Computed values

formula  symmetry  case  method  result
Y2SbTe  P4/mmm  -  LDA  density of states within about 0.2 eV of the Fermi energy 0.395 states/eV per atom; average Fermi velocity 6.863 10⁵ m/s
(100) TiNbAu surface  P4/nmm  t_film = 8.3 Å  HSE06  density of states within about 0.2 eV of the Fermi energy 0.594 states/eV per atom